Sr2MnTeO6 (I4/m), (001) surface, ending in half a plane of Sr over O
functional: r²SCAN+U
filled surface-state level above Ev: 0.24 eV
unoccupied surface-state depth (Ec − Ess): 0.52 eV
mean of the two principal surface stresses (tension positive): 0.0 N/m

MoHf2O6 (P-1), (01-1) facet, O termination above O and Hf2MoO2
functional: r²SCAN+U
filled surface-state level above Ev: 0.82 eV
mean of the two principal surface stresses (tension positive): 3.5 N/m

C12H12Cl4Cu2N6 (C2/c), (11-1) facet, H (out of 3 H) termination above 2 H (out of 3 H) and 2 H
functional: r²SCAN+rVV10
filled surface-state level above Ev: 0.17 eV
mean of the two principal surface stresses (tension positive): 0.0 N/m

marcasite lithium superoxide (Pnnm), (101) facet, O termination above Li
functional: r²SCAN
filled surface-state level above Ev: 0.31 eV
mean of the two principal surface stresses (tension positive): 0.7 N/m

Ba2YGaTe5 (Cmc21), (010) surface, ending in YTe over Te
functional: r²SCAN+rVV10
filled surface-state level above Ev: 0.25 eV
mean of the two principal surface stresses (tension positive): 0.4 N/m

lead zirconate titanate 50/50 (Cm), (010) facet, half a layer of O termination above Pb2ZrTiO2
functional: r²SCAN
filled surface-state level above Ev: 0.23 eV
mean of the two principal surface stresses (tension positive): 1.5 N/m

wurtzite manganous sulfide, (21-30) facet, MnS termination above MnS
functional: r²SCAN
filled surface-state level above Ev: 0.27 eV
mean of the two principal surface stresses (tension positive): 0.1 N/m

CsFe3Se2O6F6 (P-3m1), (10-12) facet, F termination above O
functional: r²SCAN+U
filled surface-state level above Ev: 0.79 eV
unoccupied surface-state depth (Ec − Ess): 0.13 eV
mean of the two principal surface stresses (tension positive): 0.5 N/m

Y3Si2O8Cl (Pnma), (110) surface, ending in 2 O (out of O3Cl) over OCl (out of O3Cl) and O
functional: r²SCAN
filled surface-state level above Ev: 1.19 eV
unoccupied surface-state depth (Ec − Ess): 0.68 eV
mean of the two principal surface stresses (tension positive): 1.4 N/m

MoCr2Sr3O9 (P-3m1), (10-10) facet, half a layer of O termination above SrCrO, 2 O and SrMoO
functional: r²SCAN+U
filled surface-state level above Ev: 0.49 eV
mean of the two principal surface stresses (tension positive): 0.4 N/m

CsSi(P2O7)F (P21), (001) surface, ending in O over Cs
functional: r²SCAN
filled surface-state level above Ev: 0.30 eV
mean of the two principal surface stresses (tension positive): 0.3 N/m

CuY3SiS7 (P6_3), (11-20) facet, Y (out of YS) termination above Y, S (out of YS) and S
functional: r²SCAN
filled surface-state level above Ev: 0.15 eV
unoccupied surface-state depth (Ec − Ess): 0.49 eV
mean of the two principal surface stresses (tension positive): 0.1 N/m